crystal	system	theory	result
AsSbSe2Te	ultrathin sheet	DFT (PBEsol)	average in-plane Young's modulus Y_2D 66.43 N/m
GaSe	sheet	DFT (r2SCAN)	average in-plane Young's modulus Y_2D 77.34 N/m
PtS2	ultrathin sheet	DFT (PBE)	average in-plane Young's modulus Y_2D 79.71 N/m
CrOCl	ultrathin sheet	DFT (r2SCAN)	average in-plane Young's modulus Y_2D 144.7 N/m; maximum local spin moment 2.446 Bohr magnetons
SnSc2Te4	ultrathin sheet	SevenNet-0 (machine-learned potential)	average in-plane Young's modulus Y_2D 50.77 N/m
SrSnF2I2	sheet	DFT (r2SCAN)	average in-plane Young's modulus Y_2D 49.89 N/m
WMoSe4	ultrathin sheet	DFT (PBE)	average in-plane Young's modulus Y_2D 108.5 N/m
Mo3Se2S4	ultrathin sheet	PET-OMat-S (machine-learned potential)	average in-plane Young's modulus Y_2D 108.0 N/m
BN	sheet	PET-OMAD-S (machine-learned potential)	average in-plane Young's modulus Y_2D 260.9 N/m
MoS2	sheet	DFT (PBEsol)	average in-plane Young's modulus Y_2D 133.1 N/m
W2SSe3	ultrathin sheet	CHGNet 0.3.0 (machine-learned potential)	average in-plane Young's modulus Y_2D 70.87 N/m
ZrSSe	sheet	MACE-MPA-0 (machine-learned potential)	average in-plane Young's modulus Y_2D 62.30 N/m
PtSe2	ultrathin sheet	GFN1-xTB (tight binding)	average in-plane Young's modulus Y_2D 46.42 N/m
TiSSe	ultrathin sheet	PET-OMat-S (machine-learned potential)	average in-plane Young's modulus Y_2D 57.74 N/m
SnScSbSe4	sheet	PET-OMAD-S (machine-learned potential)	average in-plane Young's modulus Y_2D 70.64 N/m
MoSeTe	ultrathin sheet	Stillinger-Weber (force field)	average in-plane Young's modulus Y_2D 88.76 N/m